Computed values

rock-salt lead monoselenide (space group No. 225), (001) face, 18.3 Å film | WC (remark: doubtful: it includes the strain energy of another functional's geometry) | surface energy per unit area: 0.24 J m-2
HgZn5Te6 (space group No. 8), (010) face, 13.0 Å film | DFT-PBEsol | surface energy per unit area: 0.33 J m-2